First-principles data

Task: estimate the rev-vdW-DF2 result for the reaction MoH2Cp2* → MoHCp2* + H* on Mo(110) precovered with 11.4 H per nm² (1.75 nm² cell) (remark: this method missed its lab check on clean surfaces' barriers; an adsorbed state may be short-lived).
Answer: activation energy from the adsorbed reactant 0.38 eV

Q: What does PBE0-D3(BJ)//ωB97X-D3(BJ) give for dissociative electron capture by gaseous HNiPr2 to give (CH3)2CHNHC(CH3)2 + H⁻ (parent molecule: diisopropylamine) (remark: not checked against measurements)?
A: The reaction threshold energy from thermochemistry at 0 K is 2.99 eV.

Task: estimate the PBEsol (partly with r2SCAN force constants) + T-matrix and Boltzmann transport result for the Li_{Ge} defect in diamond-cubic Ge (charge -1, 2 unpaired electrons, no free-carrier scattering, 1e20 defects/cm³) (remark: the same calculation in r2SCAN missed its lab check on dopants that give free carriers; leaves out scattering by the defect's spin or reorientation; rough, as its electronic state depends on the k-points; the host's gap nearly or wholly closes in this functional; rough, as an atom is too loosely held to be harmonic).
Answer: lattice thermal conductivity suppression (1 − κL/κL,0) at 300 K 62 % and excess thermal resistivity at 300 K 33 m K/kW

Q: What does LAK on r2SCAN geometries give for an O atom (bonded to 2 Ga and 1 Zn; 2.63 Å from the defect) at interstitial H (charge -1; as H on metal; nearest metals Zn at 1.8 Å, In at 2.0 Å, Zn at 2.1 Å, Ga at 3.1 Å and Ga at 3.4 Å) in a-InGaZnO4 cooled at a rate of 3 × 10¹² K/s (remark: such values missed their lab check; a learned potential made the glass; usually not the lowest form at this charge; includes a lasting rearrangement of the glass)?
A: The ¹⁷O QCC (C_Q) is 4.97 MHz.

Q: What does DD-RSH-CAM give for the Si_{i} defect in wurtzite CdS (remark: a further charge may be stable; a lower state may be missing; the guest may have taken a host atom's site; this method missed its lab check)?
A: The most positive stable charge is 4 e.

Task: estimate the PBEsol on HSE06 geometries result for the (V_{Si}–O_{i}) defect complex in beta-Si3N4 (charge +3, spin 1/2, about C1 symmetry, nucleus: N with 1 N at 1.35 Å and 2 Si at 1.79 to 1.89 Å, 1.35 Å from the atom with the most spin).
Answer: ¹⁴N Fermi contact hyperfine constant 4.09 MHz, dipolar hyperfine coupling T of ¹⁴N (A∥ = A_iso + 2T) 12.0 MHz, ¹⁴N nuclear quadrupole coupling constant 4.77 MHz and atomic spin population (Voronoi partitioning) 0.228 electrons

Task: estimate the r2SCAN on HSE06 geometries result for the V_{O} defect in zircon (ZrSiO4) (charge -1, spin 1/2, about Cs symmetry, nucleus: Zr with 7 O at 2.21 to 2.37 Å, with the most spin) (remark: hardly checked against measurements for such a metal; the orbital term is left out, and may be large; the isotropic part lacks core polarization; in a test radical the isotropic part was over 25% off the all-electron value).
Answer: axial hyperfine parameter b of ⁹¹Zr (defined by A∥ = a + 2b) 18.8 MHz

Q: What does HSE06 give for the Cr_{Al} defect in w-AlN (in its lowest form at each charge) (remark: not checked against measurements)?
A: The V_rel (q = +1, EF = VBM) is 0.6 Å^3, the relaxation volume at charge +1, Fermi level at the bottom of the conduction band is 7.6 Å^3, the linear strain dependence of the formation energy under in-plane biaxial tension on (001), defect charge +1, Fermi level pinned at the valence band edge is 73 meV/% and the dE_f/dε (uniaxial stress ∥ [100], tensile ε > 0, q = +1, EF = E_VBM) is 26 meV/%.

Task: estimate the r2SCAN+rVV10 result for free-standing monolayer h-BN with a six-atom hole (one ring) (in a periodic sheet of 66 atoms).
Answer: highest occupied eigenvalue aligned to the vacuum level -5.41 eV and LUMO level (vacuum level = 0) -2.42 eV

Q: What does r2SCAN+rVV10 give for a free-standing HfO2 slab (parent phase: antipolar orthorhombic Pbca, orientation: (010), cation layers: 2) (indexed on a 10.0 × 5.2 × 5.0 Å cell, bare) (remark: not checked against measurements; the film left that phase as it relaxed, and what it became depends on the search; the k-mesh can miss a band edge)?
A: The ionisation energy I (mean of top and bottom faces) is 8.37 eV, the χ (mean of both faces) is 3.86 eV and the theoretical band gap (counting any surface states) is 4.5 eV.

Task: estimate the HSE06 on r2SCAN geometries result for an O atom (bonded to 3 In and 1 Ga at 1.89 to 2.29 Å) in amorphous In-Ga-Zn oxide (In:Ga:Zn = 10:1:1) (defect-free, quenched sample 2) (remark: such values missed their lab check; a learned potential made the glass).
Answer: ¹⁷O QCC (C_Q) -2.14 MHz

Q: What does ωB97M-V/SMD//B3LYP-D4 give for the second transition state for cleavage of the Si–N bond in the SiCN cluster model Si(CH3)(OH)2-NHSiH3 by OH⁻ in water (3 further explicit waters, etchant at 1 mol/L, associative path; at this point: Si-N breaks and H transfer)?
A: The WBI(Si–N_leaving) is 0.46, the q_IAO(central Si) is 1.74 e and the net atomic charge of the leaving N from IAO population analysis is -1.06 e.

Task: estimate the B2GP-PLYP-D3(BJ)//ωB97X-D3(BJ) result for the gas-phase ion-pair formation e⁻ + Zn(CH2tBu)Cl → Zn(CH2tBu)⁺ + Cl⁻ + e⁻ (remark: not checked against measurements).
Answer: reaction threshold energy from thermochemistry at 0 K 7.77 eV

Q: What does optB88-vdW//rev-vdW-DF2 give for the SiH3 adlayer on the Si-terminated TiSi(210) surface (b < c < a) (0.97 nm² cell) (remark: not checked against measurements; at best metastable in rev-vdW-DF2)?
A: The E_form per adsorbate (mean, 7.2 nm⁻², reference states SiH4(g), H2(g)) is -0.52 eV.

Task: estimate the LC-ωPBE-D3(BJ)/SMD//B3LYP-D4 result for the aqueous reaction H2O2 + GeH2(SiH3)2 → GeH2(OOH)(SiH3) + SiH4 (undissociated molecules at 1 mol/L in pure water, no explicit solvent) (remark: checked against only a few measurements).
Answer: ΔG of reaction (25 °C) 13.7 kJ/mol

Q: What does r2SCAN+rVV10 give for one Co atom on free-standing single-layer 1T-PtSe2 with one Pt atom removed (remark: this method missed its lab check; a much deeper state that heals the lattice may be missing; a lower state that displaces an atom of the sheet isn't counted)?
A: The binding energy at the most stable site, relative to the free atom (positive = bound) is 4.98 eV, the lowest-energy-site energy with respect to bulk cobalt is -0.08 eV and the energy at the global minimum site vs. adatom on the pristine sheet is -2.67 eV.